LDA + Landauer transport predicts that Mn at the Σ13 (320)[001] symmetric tilt grain boundary in fcc Cu (substituting for Cu, 1.45 solute atoms per nm²) (remark: the same calculation in r2SCAN missed its lab check on pure metals' clean boundaries; what a magnetic solute adds depends strongly on the functional; may not be converged) has a specific resistance, ↑ spin channel only of 0.253 fΩ m² and a RA of the spin-down channel alone of 0.489 fΩ m².
r²SCAN + Landauer transport predicts that Mn guest atoms at the symmetric (11-21)[1-100] tilt boundary of hcp Ru (sitting substitutionally on Ru positions, solute excess counted as 2.39 solute atoms per nm²) (remark: this method missed its lab check on pure metals' clean boundaries; the functionals differ widely on the added resistance; what a magnetic solute adds depends strongly on the functional; may not be converged) has a specific resistance, ↑ spin channel only of 0.928 fΩ m² and a RA of the spin-down channel alone of 1.00 fΩ m².
r²SCAN + Landauer transport predicts that the (10-14)[1-210] symmetric tilt grain boundary in hcp Ti (remark: this method missed its lab check) has a specific resistance, ↑ spin channel only of 4.82 fΩ m² and a RA of the spin-down channel alone of 4.51 fΩ m².
PBEsol + Landauer transport predicts that cobalt on the Ru sublattice at the Σ3 (112)[1-10] symmetric tilt grain boundary in RuAl with the CsCl structure (solute coverage of 2.29 nm⁻²) (remark: the same calculation in r2SCAN missed its lab check on pure metals' clean boundaries; what a magnetic solute adds depends strongly on the functional; the functionals differ on the solute's moment; may not be converged) has a specific resistance, ↑ spin channel only of 1.75 fΩ m² and a RA of the spin-down channel alone of 1.37 fΩ m².